Computed values

Sn<sub>10</sub>Sr<sub>7</sub>As<sub>12</sub> in C2/m by r2SCAN+rVV10 => mean atomic volume 28.0 Å³/atom
W<sub>3</sub>HfCl<sub>10</sub> in R-3 by r2SCAN+rVV10 => mean atomic volume 28.6 Å³/atom
Mn<sub>5</sub>GeB<sub>2</sub> in I4/mcm by DFT (r2SCAN) => mean atomic volume 10.7 Å³/atom
Al<sub>4</sub>Mg<sub>5</sub>Na<sub>2</sub>P<sub>8</sub> in P1 by DFT (r2SCAN) => mean atomic volume 20.7 Å³/atom
AlZr3Ti5WO20 in P1 by DFT (r2SCAN) => mean atomic volume 10.5 Å³/atom
RbZnP in P63/mmc by r2SCAN+rVV10 => mean atomic volume 25.6 Å³/atom
TcHg<sub>10</sub>SiSe<sub>4</sub>S<sub>8</sub> in P1 by r2SCAN+rVV10 => mean atomic volume 25.6 Å³/atom
NbOsSi in Pnma by DFT (r2SCAN) => mean atomic volume 14.9 Å³/atom
Nb<sub>6</sub>Sc<sub>5</sub>ZnO<sub>24</sub> in P1 by DFT (r2SCAN) => mean atomic volume 11.6 Å³/atom
LuGdRbCsO<sub>4</sub> in Pmma by r2SCAN+rVV10 => mean atomic volume 17.4 Å³/atom
Zn<sub>19</sub>Ni<sub>10</sub>Ca in P4/m by DFT (r2SCAN) => mean atomic volume 13.1 Å³/atom
Pd<sub>8</sub>Zr<sub>9</sub>N<sub>6</sub> in R32 by DFT (r2SCAN) => mean atomic volume 14.5 Å³/atom